{"formula": "Ga7Ir2Sc", "sg": "I4/mmm, no. 139", "case": "iridium-193 Mössbauer spectra", "xc": "r2SCAN", "quadrupole splitting (Ir) [mm/s]": -1.10, "field gradient Vzz (Ir) [×10²¹ V/m²]": -7.12, "field gradient's asymmetry (Ir)": 0.00}
{"formula": "AuLa4", "sg": "I4/m, no. 87", "case": "gold-197 Mössbauer spectra", "xc": "r2SCAN", "quadrupole splitting (Au) [mm/s]": 0.88, "field gradient Vzz (Au) [×10²¹ V/m²]": 8.30, "field gradient's asymmetry (Au)": 0.00}
{"formula": "Ir6Sc2C", "sg": "Fm-3m, no. 225", "case": "iridium-193 Mössbauer spectra", "xc": "r2SCAN", "quadrupole splitting (Ir) [mm/s]": -0.55, "field gradient Vzz (Ir) [×10²¹ V/m²]": -3.57, "field gradient's asymmetry (Ir)": 0.00}
{"formula": "CuIrRhBa", "sg": "R3m, no. 160", "case": "iridium-193 Mössbauer spectra", "xc": "r2SCAN", "quadrupole splitting (Ir) [mm/s]": 2.98, "field gradient Vzz (Ir) [×10²¹ V/m²]": 19.3, "field gradient's asymmetry (Ir)": 0.00}
{"formula": "La2Rh3AuAs4", "sg": "P-4m2", "case": "197Au Mössbauer spectrum", "xc": "r2SCAN", "quadrupole splitting (Au) [mm/s]": -0.31, "field gradient Vzz (Au) [×10²¹ V/m²]": -2.91, "field gradient's asymmetry (Au)": 0.00}
{"formula": "Ba8NiAu2", "sg": "C2/m", "case": "197Au Mössbauer spectrum", "xc": "r2SCAN", "quadrupole splitting (Au) [mm/s]": -0.83, "field gradient Vzz (Au) [×10²¹ V/m²]": -7.74, "field gradient's asymmetry (Au)": 0.31}
{"formula": "Sr2AuGa5", "sg": "Cmcm", "case": "197Au Mössbauer spectrum", "xc": "r2SCAN", "quadrupole splitting (Au) [mm/s]": 4.10, "field gradient Vzz (Au) [×10²¹ V/m²]": 38.3, "field gradient's asymmetry (Au)": 0.22}
{"formula": "AuYb3O6", "sg": "P-1, no. 2", "case": "gold-197 Mössbauer spectra", "xc": "r2SCAN", "quadrupole splitting (Au) [mm/s]": 1.40, "field gradient Vzz (Au) [×10²¹ V/m²]": 12.7, "field gradient's asymmetry (Au)": 0.51}
{"formula": "Zr5Ir2In4", "sg": "Pbam", "case": "193Ir Mössbauer spectrum", "xc": "r2SCAN", "quadrupole splitting (Ir) [mm/s]": 4.68, "field gradient Vzz (Ir) [×10²¹ V/m²]": 30.0, "field gradient's asymmetry (Ir)": 0.25}
{"formula": "AuCuNbTi", "sg": "P4mm, no. 99", "case": "gold-197 Mössbauer spectra", "xc": "r2SCAN", "quadrupole splitting (Au) [mm/s]": -1.64, "field gradient Vzz (Au) [×10²¹ V/m²]": -15.5, "field gradient's asymmetry (Au)": 0.00}
{"formula": "CsKAu2Te2", "sg": "P-3m1", "case": "197Au Mössbauer spectrum", "xc": "r²SCAN+rVV10", "quadrupole splitting (Au) [mm/s]": 4.24, "field gradient Vzz (Au) [×10²¹ V/m²]": 40.0, "field gradient's asymmetry (Au)": 0.00}
{"formula": "NiAuSe2", "sg": "R-3m", "case": "197Au Mössbauer spectrum", "xc": "r2SCAN", "quadrupole splitting (Au) [mm/s]": -4.19, "field gradient Vzz (Au) [×10²¹ V/m²]": -39.5, "field gradient's asymmetry (Au)": 0.00}
{"formula": "RhAuZn4", "sg": "Immm", "case": "197Au Mössbauer spectrum", "xc": "r2SCAN", "quadrupole splitting (Au) [mm/s]": -2.97, "field gradient Vzz (Au) [×10²¹ V/m²]": -27.7, "field gradient's asymmetry (Au)": 0.25}
{"formula": "Zn9Ir2La", "sg": "I4_1/amd, no. 141", "case": "iridium-193 Mössbauer spectra", "xc": "r2SCAN", "quadrupole splitting (Ir) [mm/s]": 2.84, "field gradient Vzz (Ir) [×10²¹ V/m²]": 17.4, "field gradient's asymmetry (Ir)": 0.59}
{"formula": "Sc3AuZn2", "sg": "P-3m1", "case": "197Au Mössbauer spectrum", "xc": "r2SCAN", "quadrupole splitting (Au) [mm/s]": 0.45, "field gradient Vzz (Au) [×10²¹ V/m²]": 4.26, "field gradient's asymmetry (Au)": 0.00}
{"formula": "GaIr2Ca2", "sg": "C2/c, no. 15", "case": "iridium-193 Mössbauer spectra", "xc": "r2SCAN", "quadrupole splitting (Ir) [mm/s]": -4.59, "field gradient Vzz (Ir) [×10²¹ V/m²]": -29.0, "field gradient's asymmetry (Ir)": 0.39}
{"formula": "MnFe2AuN", "sg": "P4/mmm", "case": "197Au Mössbauer spectrum", "xc": "r2SCAN", "quadrupole splitting (Au) [mm/s]": -0.09, "field gradient Vzz (Au) [×10²¹ V/m²]": -0.86, "field gradient's asymmetry (Au)": 0.00}
{"formula": "InAu2Cu2", "sg": "C2/m, no. 12", "case": "gold-197 Mössbauer spectra", "xc": "r2SCAN", "quadrupole splitting (Au) [mm/s]": -0.56, "field gradient Vzz (Au) [×10²¹ V/m²]": -5.15, "field gradient's asymmetry (Au)": 0.41}
{"formula": "AuCaSi", "sg": "C2/m, no. 12", "case": "gold-197 Mössbauer spectra", "xc": "r2SCAN", "quadrupole splitting (Au) [mm/s]": 2.48, "field gradient Vzz (Au) [×10²¹ V/m²]": 23.2, "field gradient's asymmetry (Au)": 0.21}
{"formula": "AuRhTa2", "sg": "Pmmm, no. 47", "case": "gold-197 Mössbauer spectra", "xc": "r2SCAN", "quadrupole splitting (Au) [mm/s]": 2.18, "field gradient Vzz (Au) [×10²¹ V/m²]": 17.9, "field gradient's asymmetry (Au)": 0.97}
{"formula": "Sn4AuRh2", "sg": "R-3m, no. 166", "case": "gold-197 Mössbauer spectra", "xc": "r2SCAN", "quadrupole splitting (Au) [mm/s]": -3.14, "field gradient Vzz (Au) [×10²¹ V/m²]": -29.6, "field gradient's asymmetry (Au)": 0.00}
{"formula": "Sn3AuTe2", "sg": "I4/mmm, no. 139", "case": "gold-197 Mössbauer spectra", "xc": "r²SCAN+rVV10", "quadrupole splitting (Au) [mm/s]": -1.26, "field gradient Vzz (Au) [×10²¹ V/m²]": -11.9, "field gradient's asymmetry (Au)": 0.00}
{"formula": "Hf4Fe3Ir", "sg": "Pmmm", "case": "193Ir Mössbauer spectrum", "xc": "r2SCAN", "quadrupole splitting (Ir) [mm/s]": 2.59, "field gradient Vzz (Ir) [×10²¹ V/m²]": 16.4, "field gradient's asymmetry (Ir)": 0.37}
{"formula": "CuAuSi", "sg": "Fmmm", "case": "197Au Mössbauer spectrum", "xc": "r2SCAN", "quadrupole splitting (Au) [mm/s]": 2.87, "field gradient Vzz (Au) [×10²¹ V/m²]": 27.0, "field gradient's asymmetry (Au)": 0.17}
{"formula": "AuCa4Ge3", "sg": "Pmm2, no. 25", "case": "gold-197 Mössbauer spectra", "xc": "r2SCAN", "quadrupole splitting (Au) [mm/s]": 3.66, "field gradient Vzz (Au) [×10²¹ V/m²]": 31.2, "field gradient's asymmetry (Au)": 0.81}
{"formula": "AuCu15Rh4", "sg": "P4/mmm, no. 123", "case": "gold-197 Mössbauer spectra", "xc": "r2SCAN", "quadrupole splitting (Au) [mm/s]": -0.01}
{"formula": "Al3Ir2CoZr3", "sg": "P-62m, no. 189", "case": "iridium-193 Mössbauer spectra", "xc": "r2SCAN", "quadrupole splitting (Ir) [mm/s]": 6.34, "field gradient Vzz (Ir) [×10²¹ V/m²]": 41.1, "field gradient's asymmetry (Ir)": 0.00}
{"formula": "Y3IrPt2In3", "sg": "P-62m", "case": "193Ir Mössbauer spectrum", "xc": "r2SCAN", "quadrupole splitting (Ir) [mm/s]": 2.32, "field gradient Vzz (Ir) [×10²¹ V/m²]": 15.0, "field gradient's asymmetry (Ir)": 0.00}
{"formula": "Ga2IrCa3", "sg": "Pnma, no. 62", "case": "iridium-193 Mössbauer spectra", "xc": "r2SCAN", "quadrupole splitting (Ir) [mm/s]": 2.21, "field gradient Vzz (Ir) [×10²¹ V/m²]": 13.9, "field gradient's asymmetry (Ir)": 0.41}
{"formula": "IrTi3S6", "sg": "R-3, no. 148", "case": "iridium-193 Mössbauer spectra", "xc": "r2SCAN", "quadrupole splitting (Ir) [mm/s]": 0.24, "field gradient Vzz (Ir) [×10²¹ V/m²]": 1.56, "field gradient's asymmetry (Ir)": 0.00}
{"formula": "Ga2AuPt9", "sg": "P4/mmm, no. 123", "case": "gold-197 Mössbauer spectra", "xc": "r2SCAN", "quadrupole splitting (Au) [mm/s]": 0.22, "field gradient Vzz (Au) [×10²¹ V/m²]": 2.03, "field gradient's asymmetry (Au)": 0.00}
{"formula": "Cu2IrNi", "sg": "P4mm, no. 99", "case": "iridium-193 Mössbauer spectra", "xc": "r2SCAN", "quadrupole splitting (Ir) [mm/s]": 0.35, "field gradient Vzz (Ir) [×10²¹ V/m²]": 2.29, "field gradient's asymmetry (Ir)": 0.00}